DFT results

- monoclinic gallium sesquioxide, C substituting for O paired with C substituting for O (C_{O}–C_{O}), charge -1, at a 3-fold site of O, Ci but nearly C2h symmetry, atom: the other of the defect's two C, with 1 C and 3 Ga as neighbours: r2SCAN largest wavenumber from the one-atom partial Hessian (rest of the lattice frozen) 858 cm-1, single-atom vibrational frequency along the axis of intermediate stiffness with all other atoms frozen 729 cm-1, lowest vibrational wavenumber from the single-atom partial Hessian (all other atoms frozen) 620 cm-1
- 2H-moly disulfide (P6₃/mmc), H interstitial paired with a H interstitial (Hᵢ–Hᵢ), 2H polytype, at the measured lattice, charge 0, Ci symmetry, atom: one of the defect's two H, with 1 H as neighbours: r2SCAN largest wavenumber from the one-atom partial Hessian (rest of the lattice frozen) 2933 cm-1, single-atom vibrational frequency along the axis of intermediate stiffness with all other atoms frozen 584 cm-1, lowest vibrational wavenumber from the single-atom partial Hessian (all other atoms frozen) 442 cm-1
- sinoite (disilicon dinitride oxide), C substituting for N paired with the O vacancy (C_{N}–V_{O}), charge 0, C1 symmetry, atom: the defect's C, with 3 Si as neighbours: HSE06 at r2SCAN's lattice largest wavenumber from the one-atom partial Hessian (rest of the lattice frozen) 882 cm-1
- diamond-cubic Ge (Fd-3m), N on Ge's site, at the measured lattice, charge 0, Td symmetry, atom: the defect's N, with 4 Ge as neighbours: r2SCAN (remark: the cell may be too small; may depend on the cell's size and k-points) largest wavenumber from the one-atom partial Hessian (rest of the lattice frozen) 342 cm-1, single-atom vibrational frequency along the axis of intermediate stiffness with all other atoms frozen 341 cm-1, lowest vibrational wavenumber from the single-atom partial Hessian (all other atoms frozen) 340 cm-1
- 4H-carborundum (P6₃mc), P substituting for Si paired with a native C interstitial (P_{Si}–Cᵢ), 4H polytype, charge +1, Cs symmetry, atom: the defect's C, with 1 C and 2 Si as neighbours: r2SCAN (remark: the ground state's spin is unsure) largest wavenumber from the one-atom partial Hessian (rest of the lattice frozen) 1089 cm-1, single-atom vibrational frequency along the axis of intermediate stiffness with all other atoms frozen 903 cm-1, lowest vibrational wavenumber from the single-atom partial Hessian (all other atoms frozen) 349 cm-1
- cubic diamond (carbon), native C interstitial paired with a H interstitial (Cᵢ–Hᵢ), charge -1, Cs symmetry, atom: the defect's C, with 1 H and 3 C as neighbours: r2SCAN largest wavenumber from the one-atom partial Hessian (rest of the lattice frozen) 1426 cm-1, single-atom vibrational frequency along the axis of intermediate stiffness with all other atoms frozen 1267 cm-1, lowest vibrational wavenumber from the single-atom partial Hessian (all other atoms frozen) 1200 cm-1
- diamond cubic Si (Fd-3m), interstitial F next to interstitial O, charge +1, C1 but nearly Cs symmetry, atom: the defect's F, with 2 Si as neighbours: r2SCAN largest wavenumber from the one-atom partial Hessian (rest of the lattice frozen) 543 cm-1, single-atom vibrational frequency along the axis of intermediate stiffness with all other atoms frozen 303 cm-1, lowest vibrational wavenumber from the single-atom partial Hessian (all other atoms frozen) 147 cm-1
- quartz (silicon(IV) oxide) (P3₂21), Ge substituting for Si paired with a H interstitial (Ge_{Si}–Hᵢ), charge -1, C1 symmetry, atom: the defect's H, with 1 O as neighbours: r2SCAN (remark: the structure may be metastable in r2SCAN) largest wavenumber from the one-atom partial Hessian (rest of the lattice frozen) 3199 cm-1, single-atom vibrational frequency along the axis of intermediate stiffness with all other atoms frozen 958 cm-1, lowest vibrational wavenumber from the single-atom partial Hessian (all other atoms frozen) 764 cm-1
- InGaZnO₄ (indium gallium zinc oxide) (P2/m), H interstitial paired with a native O interstitial (Hᵢ–Oᵢ), Ga and Zn ordered in rows, charge +1, C1 symmetry, atom: the defect's O, with 1 O, 1 Ga and 1 In as neighbours: r2SCAN largest wavenumber from the one-atom partial Hessian (rest of the lattice frozen) 715 cm-1, single-atom vibrational frequency along the axis of intermediate stiffness with all other atoms frozen 596 cm-1, lowest vibrational wavenumber from the single-atom partial Hessian (all other atoms frozen) 205 cm-1
- ZnO (zinc monoxide), Mg substituting for Zn paired with a H interstitial (Mg_{Zn}–Hᵢ), charge +1, Cs symmetry, atom: the defect's Mg, with 4 O as neighbours: r2SCAN largest wavenumber from the one-atom partial Hessian (rest of the lattice frozen) 414 cm-1, single-atom vibrational frequency along the axis of intermediate stiffness with all other atoms frozen 401 cm-1, lowest vibrational wavenumber from the single-atom partial Hessian (all other atoms frozen) 364 cm-1
- GaP (gallium monophosphide), Zn substituting for Ga paired with a H interstitial (Zn_{Ga}–Hᵢ), charge 0, C3v symmetry, atom: the defect's H, with 1 P and 1 Zn as neighbours: r2SCAN largest wavenumber from the one-atom partial Hessian (rest of the lattice frozen) 2415 cm-1, single-atom vibrational frequency along the axis of intermediate stiffness with all other atoms frozen 405 cm-1, lowest vibrational wavenumber from the single-atom partial Hessian (all other atoms frozen) 403 cm-1
- alpha-Al2O3 (R-3c), C on O's site, charge 0, C2 symmetry, atom: the defect's C, with 4 Al as neighbours: r2SCAN largest wavenumber from the one-atom partial Hessian (rest of the lattice frozen) 826 cm-1, single-atom vibrational frequency along the axis of intermediate stiffness with all other atoms frozen 608 cm-1, lowest vibrational wavenumber from the single-atom partial Hessian (all other atoms frozen) 398 cm-1